At the r²SCAN level, LiScPb2O6 (R3) (on the lattice of LiTiPb2O6) shows a calculated E_g of 1.47 eV. According to BEEF-vdW, Mg3SnSi2O8 (C2/m) has a calculated smallest direct gap of 2.676 eV. According to PBEsol, Ti6Co5Ir (Immm) (uniaxial strain ε = +1% along [010]) has a D(E) averaged from about 0.4 eV below to about 0.4 eV above E_F of 1.074 states/eV per atom, an electron spin polarization in an energy window around E_F of 16.36 %, a largest local magnetic moment (spin contribution) of 0.967 Bohr magnetons, a ΔE vs. the undeformed cell of 0.665 meV atom⁻¹ and an applied uniaxial stress (σ > 0 for tension) of 1.458 GPa. At the r²SCAN level, AgNiIn2 (P3m1) (P = 4 GPa) shows a mean atomic volume of 18.2 Å³/atom. At the WC level, LiZrIrSi (F-43m) shows an electron effective mass of 0.44 m_e. According to r²SCAN, NaCrTe2 (R-3m) (keeping the AgCrTe2 lattice) (remark: doubtful: the result may have an error that comes from the set-up or the analysis) has an elastic modulus C13 of 35.83 GPa. At the PBEsol level, CrCu3Al2 (Cmmm) shows a D(E) averaged from about 0.2 eV below to about 0.2 eV above E_F of 0.524 states/eV per atom, an electron spin polarization in an energy window around E_F of -3.17 %, a largest local magnetic moment (spin contribution) of 2.966 Bohr magnetons, a magnetocrystalline anisotropy energy (positive for an easy axis) of -0.006 meV atom⁻¹, a MCA energy density (+ easy axis, − easy plane) of -0.080 MJ/m³ and a local orbital moment on the most magnetic species of -0.019 Bohr magnetons. At the LDA level, FePtAuCu (I-4m2) shows a formation energy from the elements of 0.00 eV per atom. At the HSE06+BSE level, Kr (krypton) (P6_3/mmc) (P = 8 GPa) shows a refractive index at λ = 589 nm from the Bethe–Salpeter equation of 1.762. As measured, Kr (solid, Fm-3m) at ambient pressure has a refractive index of 1.346 (at 546.1 nm, solid at the triple point). According to r²SCAN, C15 NbCo2 (uniaxial strain ε = +3% along [001]) has a density ρ of 9.327 g/cm^3, an average nearest-neighbor distance ⟨d_NN⟩ of 2.475 Å, a min. Co–1NN distance of 2.337 Å, a first-shell Co bond distance (max.) of 2.383 Å and an average strain perpendicular to the loading direction of -0.903 %. At the HISS level, Na2IrF6 (P-31m) (at 10 GPa) shows a total magnetic moment per atom of 0.11 μ_B/atom. According to r²SCAN, CuIn8 (I4/mmm) (at 2 GPa) has a calculated E_g of 0.00 eV.